Relaxed structures from a DFT study of Li on Ga's site next to Li on Ga's site in Ga2O3 (C2/m); on the Ga site with 4 O at a mean 1.84 Å and the Ga site with 4 O at a mean 1.84 Å

They can include metastable forms, forms that only their symmetry keeps from distorting, and reference structures, such as a clean host or a free molecule. Many lattices were held, and may come from another functional. Learned potentials proposed many of the starting structures, and made any amorphous part.

A supercell with the defect (66 Ga, 2 Li and 102 O atoms, charge -1, net moment 1 μB), relaxed in HSE06:
170
Lattice="-3.3507 -4.5598 -11.2842 -1.3888 -12.1593 5.641 -10.8679 6.0797 -5.6454" pbc="T T T"
Ga -13.536 1.505 -15.255
O -13.049 -4.575 -13.506
O -13.064 -1.529 -13.494
O -13.088 1.503 -13.481
Ga -10.181 -3.039 -12.945
Ga -10.176 -0.007 -12.939
O -9.181 -4.552 -12.661
O -9.184 -1.522 -12.652
Ga -13.386 -6.108 -12.353
Ga -13.374 -3.064 -12.332
Ga -13.404 -0.015 -12.321
O -11.521 -6.088 -11.694
O -5.386 -4.565 -11.652
O -11.512 -3.032 -11.642
O -11.517 -0.004 -11.644
O -13.572 -7.615 -10.943
O -7.449 -6.081 -10.916
O -13.558 -4.563 -10.936
O -7.438 -3.039 -10.915
O -13.564 -1.524 -10.912
Ga -11.693 -10.611 -10.216
Ga -11.707 -7.547 -10.191
Ga -5.561 -6.089 -10.24
Ga -11.695 -4.617 -10.167
Ga -5.554 -3.05 -10.239
Ga -11.674 -1.54 -10.229
Ga -11.687 1.521 -10.238
O -9.776 -7.602 -9.918
O -3.652 -6.096 -9.907
O -9.766 -4.547 -9.918
O -9.761 -1.524 -9.912
O -9.757 1.519 -9.933
Ga -8.797 -9.107 -9.616
Ga -8.815 -6.079 -9.626
Ga -8.775 -3.045 -9.608
Ga -8.78 -0.006 -9.625
O -12.026 -12.147 -9.067
O -5.895 -7.615 -9.079
O -11.978 -6.089 -9.071
O -5.907 -4.575 -9.081
O -11.994 -3.052 -9.051
O -5.898 -1.525 -9.084
O -12.009 0.002 -9.079
O -11.897 3.098 -9.113
O -11.966 -9.079 -9.01
O -8.41 -6.1 -7.85
O -8.336 0.005 -7.85
O -8.333 -12.146 -7.848
O -8.454 -9.06 -7.81
O -8.361 -3.072 -7.827
Ga -5.411 -10.656 -7.31
Ga -5.386 -7.624 -7.318
Ga -5.454 -4.575 -7.305
Ga -11.571 -3.064 -7.269
Ga -5.436 -1.515 -7.309
Ga -11.567 -0.008 -7.301
Ga -11.558 3.05 -7.308
Ga -11.628 -9.147 -7.239
Li -11.664 -6.049 -7.229
O -4.435 -12.174 -7.026
O -10.59 -10.64 -6.985
O -4.41 -9.145 -7.034
O -4.442 -6.085 -7.019
O -4.479 -3.052 -7.026
O -10.582 -1.523 -7.011
O -10.588 1.52 -7.022
O -10.575 4.554 -6.999
Ga -8.663 -13.676 -6.688
Ga -8.662 -10.631 -6.683
O -10.607 -4.537 -6.734
Ga -2.596 -3.058 -6.692
Ga -8.669 -1.531 -6.687
Ga -8.679 1.536 -6.7
Ga -8.557 -7.553 -6.595
Ga -8.671 -4.604 -6.609
O -10.701 -7.692 -6.349
O -6.776 -13.679 -6.016
O -6.757 -10.662 -6.026
O -12.993 -9.166 -6.017
O -6.697 -7.669 -6.016
O -13.04 -6.103 -5.961
O -6.755 -4.525 -6
O -6.775 -1.493 -6.018
O -6.789 1.537 -6.029
O -8.825 -12.161 -5.278
O -8.745 -9.169 -5.261
O -8.706 -6.104 -5.323
O -2.721 -4.582 -5.251
O -8.796 -3.002 -5.258
O -2.785 -1.579 -5.273
O -8.835 0.012 -5.286
O -8.833 3.04 -5.299
O -11.036 -7.692 -4.925
Ga -13.181 -7.555 -4.689
Ga -6.928 -12.168 -4.605
Ga -6.882 -9.137 -4.591
O -11.142 -4.538 -4.557
Ga -6.942 -3.034 -4.591
Ga -6.955 0.016 -4.607
Ga -6.956 3.06 -4.603
Ga -6.974 -6.068 -4.539
O -5.044 -15.215 -4.273
O -5.02 -12.172 -4.283
O -4.995 -9.136 -4.282
O -5.05 -6.084 -4.269
O -5.048 -3.043 -4.257
O -11.163 -1.524 -4.282
O -5.048 0.023 -4.266
O -11.158 1.514 -4.278
Ga -4.036 -13.699 -4.004
Ga -4.016 -10.66 -3.993
Ga -10.108 -9.147 -4.036
Ga -4.049 -7.595 -3.981
Li -10.08 -6.043 -4.049
Ga -4.071 -4.565 -3.971
Ga -10.178 -3.067 -4.02
Ga -4.093 -1.512 -3.969
Ga -10.173 -0.011 -3.988
Ga -10.163 3.032 -3.99
O -7.255 -10.655 -3.437
O -7.24 -7.628 -3.429
O -7.265 -4.537 -3.408
O -7.262 -1.5 -3.444
O -7.289 1.535 -3.44
O -9.777 -9.086 -2.259
O -3.633 -13.713 -2.22
O -3.615 -10.623 -2.216
O -3.61 -7.583 -2.206
O -9.761 -6.083 -2.204
O -3.584 -4.552 -2.202
O -9.737 -3.064 -2.247
O -3.588 -1.515 -2.208
O -3.583 1.526 -2.205
Ga -6.811 -10.642 -1.659
Ga -6.834 -7.589 -1.651
Ga -6.822 -1.511 -1.67
Ga -6.843 -4.546 -1.63
O -5.83 -12.162 -1.37
O -5.85 -9.111 -1.361
O -5.848 -6.067 -1.357
O -11.969 -4.551 -1.374
O -5.834 -3.031 -1.367
Ga -3.905 -12.16 -1.097
Ga -10.039 -7.538 -1.094
Ga -10.036 -4.604 -1.104
Ga -3.948 -9.113 -1.047
Ga -3.937 -6.074 -1.039
Ga -3.934 -3.034 -1.041
Ga -3.922 0.004 -1.045
O -2.086 -9.08 -0.387
O -8.167 -7.604 -0.354
O -2.044 -6.072 -0.363
O -2.042 -3.041 -0.374
O -8.167 -4.554 -0.325
O -4.13 -10.592 0.368
O -4.105 -7.577 0.373
O -10.21 -6.07 0.425
O -4.097 -4.557 0.378
Ga -2.213 -10.685 0.97
Ga -2.207 -7.619 1.043
Ga -2.201 -4.572 1.042
O -6.439 -9.103 1.387
O -6.428 -6.07 1.388
Ga -5.444 -10.62 1.663
Ga -5.444 -7.59 1.662
O -2.462 -12.183 2.212
O -2.513 -9.154 2.185
O -2.551 -6.087 2.208
Ga -2.056 -12.159 3.986
Ga -2.085 -9.126 3.964
